DFT results

compound, symmetry, case, method, remark, surface energy γ [J/m²]
orthorhombic HfTaPt4, Amm2, (011) slab, r2SCAN meta-GGA, -, 1.99
tetragonal KGaSe2, I-4m2, (110) slab, r2SCAN+rVV10, -, 0.40
Ag2Sn2Te3, P21/c, (10-1) surface, r2SCAN+rVV10, perhaps lowered by a distortion, 0.37
TaNiPt2, I4/mmm, "(111) surface, no spin", r2SCAN meta-GGA, -, 2.55
Ca3Mg2Cu2As4, P-3m1, (0001) surface, r2SCAN meta-GGA, -, 0.70
HoAu, Cmcm, (110) surface, r2SCAN meta-GGA, -, 1.19
tetragonal Mo2O, I4_1/amd, (103) slab, r2SCAN meta-GGA, -, 1.08
triclinic Cd2ZnGaSi2As5S, P1, (1-10) slab, r2SCAN meta-GGA, -, 0.58
monoclinic K3AgAl4O8, P2_1, (210) slab, r2SCAN+rVV10, -, 1.30
Hf4Be4AlGe3, P-6m2, (20-21) surface, DFT (PBEsol), -, 1.98
orthorhombic Zr2Si3, Pmmn, (110) slab, r2SCAN meta-GGA, -, 1.70
trigonal Sc2O2Te, P-3m1, (0001) slab, r2SCAN meta-GGA, -, 0.67
monoclinic Ba3Ca2Ge2N6, C2/m, (11-1) slab, r2SCAN meta-GGA, may be polar, 1.01
TaW3, Fm-3m, (110) surface, r2SCAN meta-GGA, -, 3.38
Pb2Ge3Te5, R3m, (10-17) surface, r2SCAN+rVV10, -, 0.39
orthorhombic CsBaAsSe4, Pnma, (101) slab, r2SCAN+rVV10, -, 0.33
hexagonal iridium(VI) oxide, P6_322, (10-12) slab, r2SCAN meta-GGA, -, 1.21
orthorhombic AcTe3, Cmcm, (010) slab, r2SCAN+rVV10, -, 0.17
Hf2Ni2Sn, P42/mnm, "(110) surface, no spin", r2SCAN meta-GGA, -, 1.93
ZnInAlGeSb4, I-4, (100) surface, r2SCAN meta-GGA, -, 0.63
rhombohedral ZnSn7O8, R3, (11-20) slab, r2SCAN+rVV10, -, 0.47
rhombohedral silver metaniobate, R3c, (21-31) slab, r2SCAN meta-GGA, -, 0.97
NiAs-type baria, P6_3/mmc, (10-11) slab, r2SCAN meta-GGA, perhaps lowered by a distortion, 0.55
monoclinic Mg6Pd3Sn, C2/c, (10-2) slab, r2SCAN meta-GGA, -, 0.99
NaV2Te4, C2/m, (100) surface, DFT (PBEsol), -, 0.25
tetragonal Cd2PCl, I-42d, (101) slab, r2SCAN meta-GGA, -, 0.32
triclinic scandium zirconate, P-1, (10-1) slab, r2SCAN meta-GGA, -, 1.16
trigonal Pt7Al3O6, P-3m1, (01-12) slab, r2SCAN meta-GGA, -, 1.65
tetragonal Ag3Cd3In, I4mm, (107) slab, r2SCAN meta-GGA, -, 0.69
rhombohedral palladium monotelluride, R3m, (41-50) slab, r2SCAN meta-GGA, -, 0.52
cubic VNiBe2, Fm-3m, (211) slab, DFT (PBEsol), -, 2.76
monoclinic Cs2Hf3Ge3WO16, Cm, (110) slab, r2SCAN meta-GGA, -, 0.53